Q: What does DFT-PBE give for BaPbSi2O6 [Amm2, No. 38] (remark: doubtful: it relaxed to a cell whose proportions differ from the given one's by over 8%)?
A: The electron effective mass is 0.84 m₀.

Q: What does DFT (LDA) give for Sc2ZnSiO6 [P2_1/c, No. 14] (+0.75% shear deformation between [100] and [010])?
A: The electron effective mass is 2.10 m₀.

Q: What does PBE+D3(BJ) give for ordered HfS1.5Se0.5 [P3m1, No. 156]?
A: The electron effective mass is 0.60 m₀.

Task: estimate the DFT-PBEsol result for Cs3Cl2Br [Immm, No. 71].
Answer: electron effective mass 0.39 m₀

Task: estimate the PW91 result for ZrGeSi2O8 [C2, No. 5] ((100) plane strained biaxially by -1.5%).
Answer: electron effective mass 0.72 m₀

Task: estimate the DFT-PBE result for Ga4Al2P3Sb3 [P-4m2, No. 115] (remark: doubtful: the gap is so narrow that the bands may be inverted).
Answer: electron effective mass 0.05 m₀

Q: What does r2SCAN+D4 give for CuAu-I Ga0.5Al0.5As (+3% axial strain in the [100] direction)?
A: The electron effective mass is 0.16 m₀.

Task: estimate the r2SCAN+D3(BJ) result for ordered Hf0.5Zr0.25Ti0.25O2 [I-4, No. 82].
Answer: electron effective mass 2.97 m₀

Q: What does DFT-PBEsol give for K4AgAuBi2 [C2/m] (+1% biaxial strain in the (100) plane)?
A: The electron effective mass is 0.22 m₀.

Task: estimate the mBJ result for double perovskite strontium magnesium tungstate [I4/m, No. 87] (remark: doubtful).
Answer: electron effective mass 1.80 m₀

Task: estimate the DFT-PBEsol result for Ca6TiO8 [Fm-3m, No. 225].
Answer: electron effective mass 1.30 m₀

Task: estimate the PBE+D3(BJ) result for ordered W0.5Mo0.5O2 [Cm, No. 8] (at 2 GPa) (remark: doubtful).
Answer: electron effective mass 0.65 m₀

Task: estimate the r2SCAN+rVV10 result for Hf2TiO6 [P-3m1].
Answer: electron effective mass 2.23 m₀

Task: estimate the PW91 result for AlBN2 [P-6m2, No. 187] (at 4 GPa).
Answer: electron effective mass 0.59 m₀

Task: estimate the PBE+D3 result for Li16Sb2N8O [R-3, No. 148] (at 3 GPa).
Answer: electron effective mass 0.46 m₀

Task: estimate the DFT (r2SCAN) result for ordered Mg0.5Hg0.5Se0.5Te0.5 [Pmm2, No. 25] (lattice parameters set to MgMnSeTe values).
Answer: electron effective mass 0.11 m₀